Calculated properties

We ran MACE-MPA-0 (machine-learned potential) on Ag₂Cu₃ in R3̄m and found that its volume is 14.6 Å³ per atom. When Ag₂LaSn in P6₃/mmc is calculated with optB88-vdW, the density of states within about 0.2 eV of the Fermi level is 0.716 states/eV per atom. When the (010) surface of La6CuSe5 in C2/m (6.4 Å film) is calculated with GGA-PBEsol, the density of states within about 0.2 eV of the Fermi level is 1.077 states/eV per atom. When AlN₈ScY₆ in R3̄m is calculated with r2SCAN+rVV10, the calculated widest gap near the Fermi level is 0.583 eV and the calculated gap between filled and empty levels is 0.583 eV.